- Hf2VIn (space group P4/mmm): DFT (r2SCAN) (remark: metallic, and in good metals electrons carry most of the heat) bulk over shear modulus 2.23, longitudinal sound speed 4.14 km/s, transverse sound speed 2.19 km/s, mean sound speed 2.45 km/s, Debye temperature 269 K, minimum lattice thermal conductivity 0.64 W/(m K)
- Hf₂Ni₃Zn₂ (space group R3̄m): DFT (r2SCAN) nearest neighbours (Ni–Zn) 2.37 Å, nearest neighbours (Hf–Ni) 2.54 Å